Computed values

Task: estimate the DFT (LDA) result for Ti4Au4Al3Tl (P-43m, #215) (remark: doubtful: it includes the strain energy of another functional's geometry).
Answer: alloy formation enthalpy from the F-43m parent compounds TiAuAl and TiAuTl -1.840 meV per atom